Simulation summary

| Formula | Space group | Method | Remark | low-frequency dielectric constant |
|---|---|---|---|---|
| monoclinic CuAgSiSe3 | P2_1 | DFT (PBEsol) | doubtful | 13.1 |
| TiIrP | F-43m | DFT (PBEsol) | - | 24.6 |